DFT results

DFT-PBE predicts that RhAuPb4 in I422 has a unit cell dimension a of 7.112 Å, a c-axis length of 5.874 Å, a density of 12.62 g/cc, an average nearest-neighbor distance of 3.011 Å and a smallest interatomic separation of 2.937 Å.
DFT-r2SCAN predicts that a Pb_Al center (site 2 of 2) in InGa3Al2N6 in Pm (1 in 4) has a unit cell dimension a of 5.656 Å, a cell parameter along the b axis of 3.275 Å, a c-axis length of 8.030 Å, a mean dopant-site bond length (CN = 4) of 2.228 Å and a volume change per atom of 5.677 %.
DFT-r2SCAN gives a Mg_Si center (site 2 of 3) in ordered Si0.5Sn0.5 in Imm2 (1 in 15) a unit cell dimension a of 4.269 Å, a cell parameter along the b axis of 4.278 Å, a c-axis length of 18.06 Å, a mean dopant-site bond length (CN = 4) of 2.724 Å and a volume change per atom of 1.598 %.
DFT-PBE predicts that LiNbO2 in P63/mmc has a unit cell dimension a of 2.920 Å, a c-axis length of 10.53 Å, a density of 5.631 g/cc, an average nearest-neighbor distance of 2.135 Å and a smallest interatomic separation of 2.131 Å. In experiments on LiNbO2 (P63/mmc), a = 2.906, c = 10.447 Å (hexagonal, X-ray powder diffraction).
DFT-PBEsol gives a Ta_Ti center (site 1 of 2) in TiSi2C3 in P3m1 (1 in 8) a unit cell dimension a of 3.149 Å, a c-axis length of 15.68 Å, a mean dopant-site bond length (CN = 4) of 2.022 Å and a volume change per atom of 0.488 %.
DFT-PBEsol predicts that GeSi3 in Fmm2 has a unit cell dimension a of 3.884 Å, a cell parameter along the b axis of 9.452 Å, a c-axis length of 9.566 Å, a density of 2.967 g/cc, an average nearest-neighbor distance of 2.365 Å and a minimum interatomic distance excluding H atoms of 2.350 Å.
DFT-PBEsol gives rock-salt PbSe in Fm-3m a unit cell dimension a of 6.104 Å. Experimentally, it has a = 6.15 Å (300 K).
DFT-PBEsol gives Ge substituting for Ga in zinc-blende GaN in F-43m (1 in 16) a unit cell dimension a of 4.513 Å, a mean dopant-site bond length (CN = 4) of 1.900 Å and a volume change per atom of 1.004 %.
DFT-PBEsol predicts that BAlAs2 in P3m1 has a unit cell dimension a of 3.660 Å and a c-axis length of 6.246 Å.
PBE+D3(BJ) predicts that ordered SnS1.75Se0.25 in Pm has a unit cell dimension a of 6.381 Å, a cell parameter along the b axis of 3.686 Å and a c-axis length of 11.73 Å.
DFT-r2SCAN predicts that AgZn2 in P63/mmc (remark: doubtful: the k-mesh, or the interpolation on it, may be too coarse) has a unit cell dimension a of 5.087 Å and a c-axis length of 8.038 Å.
DFT-r2SCAN predicts that MgTiN2 in Pnma has a unit cell dimension a of 6.076 Å, a cell parameter along the b axis of 4.256 Å and a c-axis length of 7.079 Å.
DFT-PBEsol predicts that a B_Si center in GeSi2N4 in I-42d (1 in 8) has a unit cell dimension a of 6.484 Å, a c-axis length of 6.590 Å, a mean dopant-site bond length (CN = 4) of 1.596 Å and a volume change per atom of -2.552 %.
DFT-PBE gives CdZn2O3 in Imm2 a unit cell dimension a of 3.356 Å, a cell parameter along the b axis of 10.16 Å, a c-axis length of 4.799 Å, a density of 5.906 g/cc, an average nearest-neighbor distance of 2.031 Å and a smallest interatomic separation of 1.991 Å.
PBE+D3(BJ) gives MoSSe in C2/m a unit cell dimension a of 25.47 Å, a cell parameter along the b axis of 3.211 Å, a c-axis length of 5.549 Å, a density of 6.181 g/cc, an average nearest-neighbor distance of 2.439 Å and a lattice angle β of the conventional cell of 101.4 deg.
DFT-PBEsol predicts that a Te_Cl center in Sr2CrO4Cl in Pbcm (1 in 4) has a unit cell dimension a of 6.483 Å, a cell parameter along the b axis of 7.471 Å, a c-axis length of 11.37 Å, a mean dopant-site bond length (CN = 18) of 3.522 Å and a volume change per atom of 1.026 %.